N substituting for O together with added H near the amorphous SiO2/amorphous InGaZnO4 interface (structural model 2) (1.8 Å into the amorphous SiO2 from interface 1) was studied in HISS (remark: one site in one model; the passivant doesn't stay bonded at the defect; includes a wider rearrangement of the stack; an unsure charge correction; the same calculation in HSE06 missed its lab check), where its defect level (+4/0) above EV of a-InGaZnO4 equals 1.26 eV.